Calculated properties

[r²SCAN] Y6AsP5 (C2/m): formation energy from the elements = -1.86 eV atom⁻¹